Calculated properties

- bismuth tungstate (Bi₂WO₆) (C2/m): HSE06+D3 calculated band gap 3.2 eV
- AgCr3O8 (C2/m): DFT-HSE06 net magnetic moment 0.0 μB per atom
- ZrGe₂O₆ (Pbcn): r²SCAN+rVV10 bulk modulus 237 GPa
- LaAl11 (I41/amd): DFT-r2SCAN density 3.33 g/cm³, energy above competing phases 36 meV/atom, cohesive energy 3.75 eV/atom, states at Fermi level 0.46 per eV per atom
- ZnLa₂O₄ (Pnma): DFT-HSE06 calculated least direct gap 4.43 eV, calculated band gap with spin-orbit coupling 4.39 eV
- Cr3Si-type HgZr₃, (111)-oriented surface: DFT-r2SCAN work function 3.5 eV
- magnesium metaborate (MgB₂O₄) (Pbcn), (101)-oriented surface: DFT-r2SCAN adsorption energy of whole H2 in r2SCAN -0.12 eV
- CaGeN (P4/nmm): DFT-r2SCAN density 4.42 g/cm³, energy above competing phases 29 meV/atom, cohesive energy 4.36 eV/atom, states at Fermi level 0.17 per eV per atom
- GeAsTe₂ (P4/mmm): r²SCAN+rVV10 shear modulus 26 GPa, Young's modulus 69 GPa
- MgLiKSe₂ (I4̄m2): DFT-HSE06 net magnetic moment 0.0 μB per atom
- Cu₂Sc₆O (P2₁/c), (103̄)-oriented surface: DFT-r2SCAN surface energy 1.6 J/m²
- Co₅Fe₄ (I4/mmm), (110)-oriented surface: BEEF-vdW, on RPBE's structures adsorption energy of O by BEEF-vdW -0.56 eV
- Hf₂ScSb (Cmcm): DFT-r2SCAN elongation of the equilibrium shape 1, flatness of the equilibrium shape 1.5, share of the equilibrium shape on its main form of face 40 %, mean surface energy of the equilibrium shape 1.31 J/m², formation energy of a 5 nm particle -0.350 eV per atom, sphericity of the equilibrium shape 0.89
- Zr7GeMo16O64 (C2/m): DFT-HSE06 calculated band gap 4.5 eV
- La3YSc4O12 (Pm): DFT-r2SCAN shear modulus 86 GPa, Young's modulus 220 GPa
- ordered CdSiSb₀.₅As₁.₅ (C2), (301̄)-oriented surface: r²SCAN+rVV10 ionization potential 5.1 eV
- NiRe₂Ti₃ (P4/mmm): DFT-r2SCAN volume 15 Å³ per atom
- Al₃NiTi₂ (P6₃/mmc): DFT-r2SCAN density 4.40 g/cm³, energy above competing phases -1 meV/atom, cohesive energy 4.68 eV/atom, states at Fermi level 0.55 per eV per atom
- AlAg₂Pd₂ (I4/mmm): DFT-PBEsol formation energy -0.5 eV per atom
- InZr₄C₃ (P6₃/mmc): DFT-r2SCAN bulk modulus 160 GPa
- Na2CuP (Cmcm): DFT-r2SCAN calculated band gap 0.8 eV
- AlV₅C₂ (Immm), (011)-oriented surface: DFT-r2SCAN surface energy 2.6 J/m²
- Co₂GdB₂C (I4/mmm): DFT-r2SCAN shear modulus 86 GPa, Young's modulus 223 GPa
- pyrochlore Pb2Ta2O7 (Fd-3m): DFT-r2SCAN shear modulus 92 GPa, Young's modulus 234 GPa
- Al₂CuIr (Cmme): DFT-r2SCAN net magnetic moment 0.0 μB per atom
- NiDyGe₂ (Cmcm): DFT-r2SCAN (remark: 4f moments left out) net magnetic moment 0.0 μB per atom
- BaMg₆O₁₇P₄ (R3̄m): r²SCAN, under hydrostatic pressure bulk modulus under hydrostatic pressure 128 GPa
- In₂Ti₄C (I4₁/amd): DFT-r2SCAN net magnetic moment 0.2 μB per atom
- ordered Hf₀.₂₅Ti₀.₇₅N (Pm3̄m): DFT-r2SCAN formation energy -1.9 eV per atom
- NiHf₃N (Cmcm), (130)-oriented surface: RPBE adsorption energy of H by RPBE -0.939 eV
- Nb₃HfC₄ (Pm3̄m), interstitial B (Bᵢ): DFT-r2SCAN binding energy of one added B atom -2.70 eV, volume that one added B atom takes up 8.7 Å³, change of the cell's net moment with one B atom added 0.00 μB
- Cr (Pm-3n), (210) surface, no spin: DFT-r2SCAN work function 4.5 eV [experimental value: Cr (Im-3m): work function 4.6 eV (average value)]